First-principles data

wurtzite GaN [P6_3mc], pair made of a nitrogen vacancy and a substitutional indium impurity at the gallium site (VN–InGa), μ_tot(q = +3) = 0 μB, μ_tot(q = +2) = 1 μB / HISS / mass-weighted displacement ΔQ between charge states +3 and +2: 4.63 amu^½ Å / max. atomic displacement, +3/+2: 0.35 angstrom
diamond cubic Si [Fd-3m], S on Si's site next to interstitial Ni, net spin 0 μB at charge +2 and 1 μB at charge +1 / DD-r²SCAN / mass-weighted displacement ΔQ between charge states +2 and +1: 1.29 amu^½ Å / max. atomic displacement, +2/+1: 0.12 angstrom
wurtzite ZnO, nitrogen interstitial (N_i), overall spin moment 1 μB when the defect charge is +2, 2 μB when it is +1, metastable arrangement when it is +2 / HISS (remark: one charge is never the lowest (negative U)) / mass-weighted displacement ΔQ between charge states +2 and +1: 4.14 amu^½ Å / max. atomic displacement, +2/+1: 0.32 angstrom
monoclinic HfO2, substitutional lead impurity at the hafnium site (PbHf), μ_tot(q = -1) = 1 μB, μ_tot(q = -2) = 0 μB / DD-r²SCAN (remark: one charge is never the lowest (negative U)) / mass-weighted displacement ΔQ between charge states -1 and -2: 1.76 amu^½ Å / max. atomic displacement, -1/-2: 0.15 angstrom
H interstitial near the Si2N2O–Si(001) interface, amorphous Si2N2O layer, 4.5 Å away from interface 2, bonded to 1 nitrogen when the charge is +1 and to 2 silicon when it is -1 / HSE06 hybrid DFT (remark: one site in one model; one charge is only metastable; its depth differs with its charge; this method missed its lab check; includes rebonding) / mass-weighted displacement ΔQ between charge states +1 and -1: 8.5 amu^½ Å
m-ZrO2, substitutional cobalt impurity at the zirconium site (CoZr), μ_tot(q = +2) = 5 μB, μ_tot(q = +1) = 4 μB / HSE06 hybrid DFT (remark: the same atoms are lower as another defect; the spin is unsure) / mass-weighted displacement ΔQ between charge states +2 and +1: 2.39 amu^½ Å / max. atomic displacement, +2/+1: 0.13 angstrom
Ge-I, zinc interstitial (Zn_i), μ_tot(q = +1) = 1 μB, μ_tot(q = 0) = 0 μB / DD-r²SCAN / mass-weighted displacement ΔQ between charge states +1 and 0: 0.48 amu^½ Å / max. atomic displacement, +1/0: 0.01 angstrom
an O vacancy near the interface of HfO2 on GaN(0001), 2.5 Å into the amorphous HfO2 from interface 1, the Ga face, (0001), of GaN against HfO2, at a site bonded to 3 Hf / HSE06 hybrid DFT (remark: one site in one model; a metastable level; the defect moves or rebonds away from this site; this method missed its lab check; includes rebonding) / mass-weighted displacement ΔQ between charge states +1 and 0: 13.0 amu^½ Å
4H-SiC, native carbon interstitial (C_i), μ_tot(q = +1) = 1 μB, μ_tot(q = 0) = 2 μB / r2SCAN meta-GGA (remark: the spin is unsure) / mass-weighted displacement ΔQ between charge states +1 and 0: 0.80 amu^½ Å / max. atomic displacement, +1/0: 0.07 angstrom
2H-AlN, aluminum vacancy (VAl), overall spin moment 1 μB when the defect charge is -2, 0 μB when it is -3, metastable arrangement when it is -2 / r2SCAN meta-GGA / mass-weighted displacement ΔQ between charge states -2 and -3: 1.19 amu^½ Å / max. atomic displacement, -2/-3: 0.12 angstrom
β-Si3N4 [P6_3/m], substitutional sulfur impurity at the nitrogen site (SN), N site with 3 Si ligands, mean bond length 1.73 Å, net spin moment 0 μB when the charge is +1 and 1 μB when it is 0 / r2SCAN meta-GGA (remark: one charge is never the lowest (negative U)) / mass-weighted displacement ΔQ between charge states +1 and 0: 4.88 amu^½ Å / max. atomic displacement, +1/0: 0.84 angstrom
cubic In2O3, indium vacancy (VIn), In site with 6 O ligands, mean bond length 2.19 Å, net spin moment 3 μB when the charge is +2 and 2 μB when it is +1 / DD-r²SCAN (remark: the same atoms are lower as another defect; the spin is unsure) / mass-weighted displacement ΔQ between charge states +2 and +1: 3.00 amu^½ Å / max. atomic displacement, +2/+1: 0.17 angstrom
HfZrO4 [Pc], substitutional gallium impurity at the hafnium site (GaHf), μ_tot(q = -2) = 1 μB, μ_tot(q = -3) = 0 μB / HISS (remark: one charge is never the lowest (negative U); the same atoms are lower as another defect) / mass-weighted displacement ΔQ between charge states -2 and -3: 3.07 amu^½ Å / max. atomic displacement, -2/-3: 0.28 angstrom
InGaZnO4 [P2/m], substitutional selenium impurity at the oxygen site (SeO), cation-ordered structure, O site coordinated by 1 Ga + 3 In, average distance 2.15 Å, total magnetic moment 0 μB for q = +6 and 1 μB for q = +5, metastable configuration for q = +6 / HISS (remark: it has rearranged away from the named sites; the same atoms are lower as another defect; one charge is never the lowest (negative U); an unsure charge correction) / mass-weighted displacement ΔQ between charge states +6 and +5: 8.74 amu^½ Å / max. atomic displacement, +6/+5: 0.90 angstrom
alpha-Al2O3 [R-3c], P on O's site, net spin 0 μB at charge +3 and 1 μB at charge +2, in a metastable form at charge +3 / DD-r²SCAN (remark: it has rearranged away from the named sites; one charge is never the lowest (negative U)) / mass-weighted displacement ΔQ between charge states +3 and +2: 3.58 amu^½ Å / max. atomic displacement, +3/+2: 0.47 angstrom
CuAu-I ordered InGaAs2, substitutional niobium impurity at the gallium site (NbGa), μ_tot(q = +1) = 1 μB, μ_tot(q = 0) = 2 μB / HSE06 hybrid DFT / mass-weighted displacement ΔQ between charge states +1 and 0: 1.43 amu^½ Å / max. atomic displacement, +1/0: 0.05 angstrom
oxygen vacancy near the a-SiO2/a-InGaZnO4 interface (model 2), 3.0 Å deep in the a-SiO2 layer measured from interface 2, bonded to 2 Si / HSE06 hybrid DFT (remark: one site in one model; one charge is only metastable; a nearby site is lower; a lower state of another sort isn't counted; this method missed its lab check; includes rebonding) / mass-weighted displacement ΔQ between charge states +2 and 0: 16.1 amu^½ Å
diamond (C), osmium at a substitutional site (OsC), μ_tot(q = +1) = 1 μB, μ_tot(q = 0) = 0 μB / DD-r²SCAN / mass-weighted displacement ΔQ between charge states +1 and 0: 0.20 amu^½ Å / max. atomic displacement, +1/0: 0.01 angstrom
interstitial H atom in the vicinity of the a-Al2O3/a-SiO2 interface, amorphous SiO2 layer, 0.3 Å away from interface 2, bonded to 1 oxygen when the charge is +1 and to 1 aluminum when it is -1 / HSE06 hybrid DFT (remark: one site in one model; its depth differs with its charge; this method missed its lab check; includes rebonding) / mass-weighted displacement ΔQ between charge states +1 and -1: 13.0 amu^½ Å
zinc blende SiGe, silicon vacancy (VSi), ordered alloy, total magnetic moment 2 μB for q = 0 and 3 μB for q = -1, metastable configuration for q = 0 / HSE06 hybrid DFT (remark: the spin is unsure) / mass-weighted displacement ΔQ between charge states 0 and -1: 2.99 amu^½ Å / max. atomic displacement, 0/-1: 0.14 angstrom
alpha-quartz SiO2, carbon interstitial (C_i), μ_tot(q = +1) = 1 μB, μ_tot(q = 0) = 0 μB / DD-r²SCAN (remark: one charge is never the lowest (negative U); the same atoms are lower as another defect) / mass-weighted displacement ΔQ between charge states +1 and 0: 1.62 amu^½ Å / max. atomic displacement, +1/0: 0.12 angstrom
zinc-blende GaP [F-43m], Au on Ga's site, net spin 3 μB at charge +1 and 2 μB at charge 0 / HSE06 hybrid DFT (remark: the spin is unsure) / mass-weighted displacement ΔQ between charge states +1 and 0: 2.55 amu^½ Å / max. atomic displacement, +1/0: 0.12 angstrom
interstitial H near SiO2 on polar GaN faces, amorphous SiO2 side of interface 2, 3.6 Å in, GaN N face (000-1), bonds to 1 O when q = +1, to 1 Ga when q = -1 / HSE06 hybrid DFT (remark: one site in one model; includes a wider rearrangement of the stack; this method missed its lab check; includes rebonding) / mass-weighted displacement ΔQ between charge states +1 and -1: 15.6 amu^½ Å
V_O near the a-Al2O3/a-InGa3Zn2O8 interface, 3.2 Å deep in the a-Al2O3 layer measured from interface 1, bonded to 4 Al / HSE06 hybrid DFT (remark: one site in one model; one charge is only metastable; a lower structure may be missing; this method missed its lab check; includes rebonding) / mass-weighted displacement ΔQ between charge states +2 and 0: 13.6 amu^½ Å